Computed values

gas-phase dissociative electron attachment e⁻ + GaEtCl2 → GaEtCl + Cl⁻ | B2GP-PLYP-D3(BJ)//ωB97X-D3(BJ) (remark: not checked against measurements) | 0 K thermochemical threshold energy: 0.83 eV
gas-phase ion-pair formation e⁻ + AcOMe → CH3OCO⁺ + CH3⁻ + e⁻, parent molecule: methyl acetate | PBE0-D3(BJ)//ωB97X-D3(BJ) (remark: not checked against measurements) | 0 K thermochemical threshold energy: 11.48 eV
gas-phase dissociative electron attachment e⁻ + AlCl2(OPh) → AlCl(OPh) + Cl⁻ | r²SCAN-D4//ωB97X-D3(BJ) (remark: not checked against measurements) | 0 K thermochemical threshold energy: 1.35 eV
the gas-phase dissociative ionization e⁻ + AlMeCl2 → AlMeCl⁺ + Cl + 2 e⁻ | PBE0-D3(BJ)//ωB97X-D3(BJ) (remark: not checked against measurements) | 0 K thermochemical threshold energy: 12.00 eV
gas-phase dissociative ionization e⁻ + IrCp(CO)(OH2) → Ir(CO)(OH2)⁺ + Cp + 2 e⁻ | ωB97M-V//ωB97X-D3(BJ) (remark: not checked against measurements) | 0 K thermochemical threshold energy: 10.39 eV
dissociative electron attachment to gas-phase ZrCl3(OCH2CF3) yielding ZrCl2(OCH2CF3)⁻ + Cl | ωB97M-V//ωB97X-D3(BJ) (remark: not checked against measurements) | 0 K thermochemical threshold energy: 3.73 eV
gas-phase ion-pair formation e⁻ + SiMeI2 → SiI2⁻ + CH3⁺ + e⁻ | PBE0-D3(BJ)//ωB97X-D3(BJ) (remark: not checked against measurements) | 0 K thermochemical threshold energy: 10.36 eV
gas-phase dissociative ionization e⁻ + SbH2(NMe2) → SbH(NMe2)⁺ + H + 2 e⁻ | ωB97M-V//ωB97X-D3(BJ) (remark: not checked against measurements) | 0 K thermochemical threshold energy: 9.44 eV